r²SCAN+D3(BJ) gives PtTa₂Te₆ (C2/m) (at 2 GPa) a unit-cell parameter a of 16.96 Å, a unit-cell edge length b of 3.590 Å, a length of lattice vector c of 7.925 Å, a density of 9.416 g/cm³, a mean nearest-neighbor separation of 2.711 Å and a minimum distance from Te to its nearest neighbors of 2.656 Å.

hybrid DFT (HSE06) predicts that MgSn3C4N8 (R-3m) has a Debye temperature Θ_D from the average sound velocity of 354.3 K.

Measurements on ZrS2 (P-3m1) find a band gap of 1.7 eV. HSE06+D3(BJ) gives zirconium disulfide (P6̄m2) a calculated band gap of 0.91 eV.

PBEsol+DMFT predicts that Mn₃Ge (Pm3̄m) (+1.5% shear deformation between [001] and [110]) has a max. long-lived d moment (PM state) of 1.924 μ_B and a maximum instantaneous local moment of a d shell of 2.611 μ_B.

DFT (r2SCAN) predicts that Pb₂Sn₂SeS₃ (Cmmm) (ε_[001] = +0.5%, uniaxial) has a V/N of 26.3 Å³ per atom.

vdW-DF predicts that WTiTe₄ (Cmm2) (remark: doubtful: it includes the strain energy of another functional's geometry) has a formation energy per atom of -0.17 eV/atom.

N12 gives LiCa₂AgCl₆ (R3) a calculated band gap of 4.09 eV.

MACE-MPA-0 (machine-learned potential) predicts that TlPtAsO6 (P312) has a min. optical phonon freq. at Γ (imag. as negative) of 82.73 cm⁻¹.